aqueous conversion of [WOF3(OH)(H2O)]⁻ (distorted octahedral, doublet) to [WOF3(OH)]⁻ (trigonal bipyramidal, doublet), balanced by liquid water by LC-ωPBE-D3(BJ)/SMD//B3LYP-D4 with no outer waters (remark: not checked against measurements) => standard Gibbs energy difference (products − reactants) at 25 °C 1.4 kJ mol⁻¹
β-Ga2O3 (C2/m), Be on Ga's site next to C on O's site, charge 0, spin 1/2, on the Ga site with 4 O at a mean 1.84 Å and the O site with 3 Ga at a mean 1.87 Å, about C1 symmetry, nucleus: Ga with 4 O at 1.83 to 1.87 Å, 4.75 Å from the atom with the most spin by DD-PBE0 on HSE06 geometries (remark: this charge is never the stable one; the isotropic part lacks core polarization) => gallium-69 contact hyperfine constant 21.1 MHz, ⁶⁹Ga anisotropic hyperfine parameter b (A∥ = a + 2b) 1.30 MHz
amorphous InGaZnO4 generated with a cooling rate of 270 K/ps, O atom (neighbours Ga at 1.84 Å (which has 2 O), Ga at 1.94 Å (5 O), In at 2.18 Å (6 O); 2.68 Å from the defect) at an O vacancy holding one H (charge 0; as H on metal; the missing O was bonded to 1 In, 1 Ga and 1 Zn; nearest metals Ga at 1.3 Å, Zn at 2.2 Å, In at 2.3 Å, In at 3.1 Å and Ga at 3.5 Å) by HSE06 on r2SCAN geometries (remark: a learned potential made the glass; it may ionize in a larger cell; this form is never the stable one in HSE06) => s-like net spin within the atom's PAW radius 0.005 electrons, p-projected spin density integrated over the atomic PAW sphere 0.060 electrons
ZrB2 (P6/mmm), Na migration by the interstitial mechanism by RPBE on r2SCAN geometries (remark: not checked against measurements) => barrier to migration parallel to the (001) plane 0.71 eV, 3D migration barrier 1.78 eV
In-Ga-O in the amorphous phase (In:Ga at. ratio 2:1), O atom (bonded to 2 In and 1 Ga at 1.81 to 2.17 Å), defect-free, quenched sample 5 by r2SCAN with semicore states (remark: such values missed their lab check; a learned potential made the glass) => C_Q(¹⁷O) 3.09 MHz
GaN, defect pair of a sulfur dopant on a nitrogen site and a calcium dopant on a gallium site, charge +1, spin 1/2, about Cs symmetry, nucleus: S with 3 Ga at 2.23 to 2.24 Å and 1 Ca at 2.53 Å, part of the defect, 3.55 Å from the atom with the most spin by HSE06 (remark: the isotropic part lacks core polarization) => smallest-magnitude principal value of the ³³S hyperfine tensor -0.78 MHz, intermediate-magnitude principal value of the ³³S hyperfine tensor -0.78 MHz, largest-magnitude principal value of the ³³S hyperfine tensor 1.05 MHz
β-Si3N4(0001) with 6.0 NH2 and 6.0 NH per nm², band of the Si-C stretch of CH3 bonded to Si (mixed with the symmetric Si-N stretch of NH bonded to two Si; one mode per cell) at the reacting site after the step N-H* + SiMe3Cl → N-SiMe3* + HCl, 1.5 nm² cell by r2SCAN+rVV10 (remark: not checked against measurements; the product may have lower forms; less sure, as it couples to atoms that were held) => out-of-plane IR intensity per cell 2.9 km/mol
AlAs, aluminum monovacancy, net spin 3 μB at charge 0 and 2 μB at charge -1 by HISS + one-dimensional multiphonon theory with HSE06 coupling (remark: the spin is unsure; the carrier changes its orbital on the way; from an extrapolated curve; other routes probably dominate; such values missed their lab check badly, and real capture can be far faster) => σ_n (direct multiphonon, 300 K, q = 0) 1.5e-24 cm², direct multiphonon hole capture cross-section at room temperature, charge state -1 5.5e-20 cm²
hydroxyl-terminated monoclinic HfO2(-111) with 2.3 terminal and 2.3 bridged OH per nm², band of the skeletal bend at Mo bonded to three Cl and three O (mixed with the skeletal bend at Hf bonded to Cl and six O; one mode per cell) at the reacting site after the step O-H* + MoOCl4 → O-MoOCl3* + HCl, 1.3 nm² cell by rev-vdW-DF2 (remark: not checked against measurements; other bonds also changed, which the equation doesn't show; the product may have lower forms) => out-of-plane IR intensity per cell 0.8 km/mol
reaction [Ru(H2O)6]³⁺ + C6H18N4 ⇌ [Ru(C6H18N4)(H2O)2]³⁺ + 4 H2O in aqueous solution, ligand, in any protonation state: triethylenetetramine by PBE0-D3(BJ)/SMD//B3LYP-D4 with 12 explicit outer waters (remark: the same calculation in ωB97M-V/SMD missed its lab check; the method's mean absolute error on like measurements is 3.3 log units) => log stability constant (log₁₀ K) at 25 °C 41.6
V_O–N pair near the amorphous HfO2/1L MoS2 heterointerface, 1.1 Å into the amorphous HfO2 from interface 1 by HSE06+D3(BJ) (remark: one site in one model; the defect moves or rebonds away from this site; this method missed its lab check) => trap level E_t(+3/+1) measured from E_V of the MoS2 monolayer 0.62 eV
ordered Hf0.5Zr0.5O2 (Pc, no. 7), defect pair of a fluorine dopant on an oxygen site and a fluorine dopant on an oxygen site, polar orthorhombic phase, Hf and Zr in alternate (001) planes, charge -1, spin 1/2, on the O site with 1 Hf and 2 Zr at a mean 2.11 Å and the O site with 1 Hf and 2 Zr at a mean 2.11 Å, about C1 symmetry, nucleus: Zr with 6 O at 2.09 to 2.55 Å and 1 F at 2.14 Å, 3.31 Å from the atom with the most spin by HSE06 (remark: hardly checked against measurements for such a metal; this charge is never the stable one; much of the isotropic part may be the PAW potential's error; the isotropic part is numerically unsure by about 3 MHz; the orbital term is left out, and may be large; the isotropic part lacks core polarization) => isotropic hyperfine parameter a for zirconium-91 -30.3 MHz